Calculated properties

Rh by r²SCAN => calculated density 12.45 g/cm^3, E_compound − E_competing phases 1 meV/atom, cohesive energy per atom 5.42 eV per atom, density of states at the Fermi level 1.24 per eV per atom [observed: density 12.41 g/cm³ (wrought metal), cohesive energy 133 kcal/mol (300 K, heat of atomization)]
Ru2ZrGa in P4/mmm, tetragonal by r²SCAN => calculated density 9.87 g/cm^3, E_compound − E_competing phases 2 meV/atom, cohesive energy per atom 5.88 eV per atom, density of states at the Fermi level 0.53 per eV per atom
Na2Sn3GeAs4 in Cm, monoclinic by r2SCAN+rVV10 => calculated density 5.22 g/cm^3, cohesive energy per atom 3.18 eV per atom, density of states at the Fermi level 0.267 per eV per atom
Be8BCl3F16 in P2 by r²SCAN => calculated density 1.63 g/cm^3, E_compound − E_competing phases 20 meV/atom, cohesive energy per atom 5.09 eV per atom
Y4Si9 in P-6 by r2SCAN+rVV10 => calculated density 3.87 g/cm^3, E_compound − E_competing phases 71 meV/atom, cohesive energy per atom 5.22 eV per atom, density of states at the Fermi level 0.26 per eV per atom
Cd3WN4 in I-42m by r²SCAN => calculated density 7.85 g/cm^3, E_compound − E_competing phases 76 meV/atom, cohesive energy per atom 3.89 eV per atom
BeGeN2 in Pmc21 by r²SCAN => calculated density 4.96 g/cm^3, E_compound − E_competing phases -164 meV/atom, cohesive energy per atom 5.08 eV per atom
La2Cm4O11 in P2_1/c, monoclinic by r²SCAN => calculated density 9.52 g/cm^3, E_compound − E_competing phases 0 meV/atom, cohesive energy per atom 6.42 eV per atom, density of states at the Fermi level 0.32 per eV per atom
Pt5In3 in Cmmm, orthorhombic by r²SCAN => calculated density 16.22 g/cm^3, E_compound − E_competing phases 52 meV/atom, cohesive energy per atom 4.96 eV per atom, density of states at the Fermi level 0.31 per eV per atom
SrCd2As2 in P6_3/mmc, hexagonal by r2SCAN+rVV10 => calculated density 5.97 g/cm^3, E_compound − E_competing phases 43 meV/atom, cohesive energy per atom 2.88 eV per atom
K7AsTeS in P6_3mc, hexagonal by r2SCAN+rVV10 => calculated density 2.22 g/cm^3, E_compound − E_competing phases 25 meV/atom, cohesive energy per atom 2.41 eV per atom
KYNb2Cl12 in P4/mcc, tetragonal by r2SCAN+rVV10 => calculated density 2.97 g/cm^3, E_compound − E_competing phases 119 meV/atom, cohesive energy per atom 4.03 eV per atom
TiNiCuSn in F-43m by r²SCAN => calculated density 8.30 g/cm^3, E_compound − E_competing phases 159 meV/atom, cohesive energy per atom 4.40 eV per atom, density of states at the Fermi level 0.48 per eV per atom
Lu3Ni2 in C2/m, monoclinic by r²SCAN => calculated density 10.38 g/cm^3, E_compound − E_competing phases -1 meV/atom, cohesive energy per atom 4.83 eV per atom, density of states at the Fermi level 0.67 per eV per atom
Zn2Be3Si5N10 in Pc, monoclinic by r²SCAN => calculated density 3.99 g/cm^3, E_compound − E_competing phases 34 meV/atom, cohesive energy per atom 5.47 eV per atom
As2O3 in P1, triclinic by r²SCAN => calculated density 3.89 g/cm^3, cohesive energy per atom 4.11 eV per atom [observed: As2O3 (arsenolite, Fd-3m): density 3.87 g/cm³ (298 K, X-ray density); As2O3 (phase not stated): cohesive energy 4.16 eV per atom (heats of formation)]
Sn4Se3S5 in Cm, monoclinic by r2SCAN+rVV10 => calculated density 4.94 g/cm^3, E_compound − E_competing phases 8 meV/atom, cohesive energy per atom 3.60 eV per atom
Rb7InTe4 in R-3m, rhombohedral by r2SCAN+rVV10 => calculated density 3.46 g/cm^3, E_compound − E_competing phases 70 meV/atom, cohesive energy per atom 2.57 eV per atom
BiSbO3 in Pna2_1, orthorhombic by r²SCAN => calculated density 7.09 g/cm^3, cohesive energy per atom 4.03 eV per atom
NiGaGe in R-3m by r²SCAN => calculated density 7.49 g/cm^3, E_compound − E_competing phases 40 meV/atom, cohesive energy per atom 4.05 eV per atom, density of states at the Fermi level 0.32 per eV per atom
Zr2CuSi2AsTe in P4/nmm, tetragonal by r2SCAN+rVV10 => calculated density 6.38 g/cm^3, cohesive energy per atom 5.25 eV per atom, density of states at the Fermi level 0.182 per eV per atom
BaMn2Bi2 in I4/mmm, tetragonal by r2SCAN+rVV10 => calculated density 7.54 g/cm^3, E_compound − E_competing phases -9 meV/atom, cohesive energy per atom 3.39 eV per atom
Ba2PdAs in P21/m by r²SCAN => calculated density 5.85 g/cm^3, cohesive energy per atom 3.69 eV per atom, density of states at the Fermi level 0.659 per eV per atom
Be2C in Fm-3m by r2SCAN+rVV10 => calculated density 2.46 g/cm^3, E_compound − E_competing phases -282 meV/atom, cohesive energy per atom 5.45 eV per atom [observed: density 2.44 g/cm³ (X-ray), cohesive energy 5.12 eV per atom (cubic, atomization energy from thermochemical data at 298 K)]
Na7Ga9S16 in P1, triclinic by r2SCAN+rVV10 => calculated density 3.16 g/cm^3, E_compound − E_competing phases 24 meV/atom, cohesive energy per atom 3.70 eV per atom
hexagonal SrNiO3 by r2SCAN+U => calculated density 5.44 g/cm^3
LaBe12Si in C2/m, monoclinic by r²SCAN => calculated density 3.16 g/cm^3, E_compound − E_competing phases 28 meV/atom, cohesive energy per atom 4.00 eV per atom, density of states at the Fermi level 0.14 per eV per atom
Mn2Sc3AlO8 in P21/m by r2SCAN+U => calculated density 4.47 g/cm^3, E_compound − E_competing phases 97 meV/atom
AgCuGaBS4 in Pc by r2SCAN+rVV10 => calculated density 4.57 g/cm^3, E_compound − E_competing phases 12 meV/atom, cohesive energy per atom 4.15 eV per atom
GeAs2Se in Pmc2_1, orthorhombic by optB86b-vdW => calculated density 5.36 g/cm^3, E_compound − E_competing phases 97 meV/atom
Mg4Rh7As6 in Im-3m, cubic by r²SCAN => calculated density 7.98 g/cm^3, E_compound − E_competing phases -71 meV/atom, cohesive energy per atom 4.35 eV per atom, density of states at the Fermi level 0.33 per eV per atom
HfZr7AgAl2Pb4N4 in Pm, monoclinic by r²SCAN => calculated density 8.48 g/cm^3, cohesive energy per atom 5.48 eV per atom, density of states at the Fermi level 0.30 per eV per atom